DFT results

## ordered CoAl₀.₅Ga₁.₅ (Pn3̄m)
SCAN results
remark: doubtful: it includes the strain energy of another functional's geometry
mixing energy relative to CoAl₂ and CoGa₂ in the Fm3̄m structure: -12.65 meV per atom